Simulation summary

trigonal Mg2CaS3 in P-3m1, no. 164 by DFT-PBEsol → direction-averaged hole mass m_h (harmonic mean) 0.502 m₀
monoclinic ZnMgPN3 in Cm, no. 8, m/n superlattice, m = 2, n = 2 by DFT-r2SCAN → direction-averaged hole mass m_h (harmonic mean) 1.851 m₀
monoclinic ScRbSeS in Pm, no. 6, m/n superlattice, m = 3, n = 3 by DFT-HSE06 (remark: doubtful) → direction-averaged hole mass m_h (harmonic mean) 0.565 m₀
trigonal GeInBiSe in P3m1, no. 156 by DFT (LDA) (remark: doubtful: the gap is so narrow that the bands may be inverted) → direction-averaged hole mass m_h (harmonic mean) 0.196 m₀
rhombohedral ScLuCs2Te4 in R-3m, no. 166, m/n superlattice, m = 1, n = 1 by r2SCAN+D3(BJ) → direction-averaged hole mass m_h (harmonic mean) 0.333 m₀
Sr2Li2BiSbTe6 in Pm, 1 + 1 superlattice by AM05 → direction-averaged hole mass m_h (harmonic mean) 0.659 m₀
Zn4SSe3 in I-42m by GLLB-SC → direction-averaged hole mass m_h (harmonic mean) 0.302 m₀
monoclinic ZnGePSb in Cc, no. 9 by DFT-r2SCAN → direction-averaged hole mass m_h (harmonic mean) 0.130 m₀
FrCsPtH2 in P4/nmm, 4 + 4 superlattice by vdW-DF2 (remark: doubtful) → direction-averaged hole mass m_h (harmonic mean) 3.060 m₀
monoclinic BiCs2SbTe4 in Pm, no. 6, m/n superlattice, m = 1, n = 1 by DFT-HSE06 (remark: doubtful) → direction-averaged hole mass m_h (harmonic mean) 1.107 m₀
Al2SSe2 in I41md by DFT-PBEsol → direction-averaged hole mass m_h (harmonic mean) 0.478 m₀, median of the optical transition energies 5.925 eV
monoclinic AgLi3H4Se2S2 in P2, no. 3, m/n superlattice, m = 2, n = 2 by DFT-r2SCAN (remark: doubtful) → direction-averaged hole mass m_h (harmonic mean) 1.543 m₀
orthorhombic CaBaO4 in Cmmm, no. 65, m/n superlattice, m = 1, n = 1 by DFT-r2SCAN (remark: doubtful: two programs disagree under PBEsol) → direction-averaged hole mass m_h (harmonic mean) 2.463 m₀
trigonal SrNa2SeS in P-3m1, no. 164, m/n superlattice, m = 4, n = 4 by SOGGA → direction-averaged hole mass m_h (harmonic mean) 0.765 m₀
trigonal ZnMnSr2O2S2 in P3m1, no. 156 by LDA+U → direction-averaged hole mass m_h (harmonic mean) 0.630 m₀, largest on-site spin moment 4.370 Bohr magnetons
triclinic GaAl2InAsPSb2 in P1, no. 1, m/n superlattice, m = 2, n = 2 by EV93 → direction-averaged hole mass m_h (harmonic mean) 0.198 m₀
ZnSe by DFT-HSE06 → direction-averaged hole mass m_h (harmonic mean) 0.286 m₀ [lab value: hole mass 0.6 m_e (zincblende, 300 K)]
Y2H2ClI3 in P3m1 by rVV10 → direction-averaged hole mass m_h (harmonic mean) 1.260 m₀, isotropic shear modulus μ (Hill approximation) 16.88 GPa, Hill-averaged Young's modulus 42.63 GPa, single-crystal elastic constant C11 88.19 GPa, single-crystal elastic constant C12 24.22 GPa, single-crystal elastic constant C13 9.82 GPa
monoclinic CeK2I5Br in Cm, no. 8 by DFT-PBEsol (remark: doubtful) → direction-averaged hole mass m_h (harmonic mean) 1.194 m₀
trigonal CuYMgP2 in P3m1, no. 156 by DFT-r2SCAN → direction-averaged hole mass m_h (harmonic mean) 0.280 m₀, isotropic shear modulus μ (Hill approximation) 52.20 GPa, Hill-averaged Young's modulus 129.9 GPa, single-crystal elastic constant C11 181.9 GPa, single-crystal elastic constant C12 53.01 GPa, single-crystal elastic constant C13 51.75 GPa
tetragonal MoBaO4 by DFT-r2SCAN (remark: doubtful) → direction-averaged hole mass m_h (harmonic mean) 3.232 m₀
trigonal Cu2NaKTe2 in P-3m1, no. 164 by LDA (VWN) → direction-averaged hole mass m_h (harmonic mean) 0.148 m₀
hexagonal MgSrPH in P-6m2, no. 187 by DFT-PBEsol → direction-averaged hole mass m_h (harmonic mean) 0.360 m₀, isotropic shear modulus μ (Hill approximation) 35.75 GPa, Hill-averaged Young's modulus 88.29 GPa, highest phonon frequency at q = 0 for the cell used in the calculation 863.2 1/cm, Poisson's ratio (Voigt–Reuss–Hill average) 0.235, longitudinal acoustic velocity (polycrystalline average) 5.570 km/s
monoclinic Al2AgS3Br in Cm, no. 8 by AM05 → direction-averaged hole mass m_h (harmonic mean) 1.444 m₀
scheelite-type HfGeO4 by MS2 (remark: doubtful) → direction-averaged hole mass m_h (harmonic mean) 1.384 m₀
NaCuZrS3 in Cmcm by DFT-r2SCAN (remark: doubtful) → direction-averaged hole mass m_h (harmonic mean) 0.584 m₀
rhombohedral TiSeHBr in R3m, no. 160 by rev-vdW-DF2 → direction-averaged hole mass m_h (harmonic mean) 0.996 m₀
trigonal ZnMgS2 in P3m1, no. 156, m/n superlattice, m = 2, n = 2 by r2SCAN+rVV10 → direction-averaged hole mass m_h (harmonic mean) 0.593 m₀
rhombohedral TiZrMg2O6 in R3, no. 146, m/n superlattice, m = 1, n = 1 by DFT-r2SCAN (remark: doubtful) → direction-averaged hole mass m_h (harmonic mean) 3.015 m₀
monoclinic ZrHfO4 in Pm, no. 6, m/n superlattice, m = 1, n = 1 by DFT-r2SCAN (remark: doubtful) → direction-averaged hole mass m_h (harmonic mean) 2.925 m₀
trigonal Mg2PbSnSe2Te2 in P3m1, no. 156, m/n superlattice, m = 1, n = 1 by DFT-PBEsol → direction-averaged hole mass m_h (harmonic mean) 0.556 m₀
In3Ga3P4As2 in C222, 2 + 2 superlattice by DFT-r2SCAN → direction-averaged hole mass m_h (harmonic mean) 0.175 m₀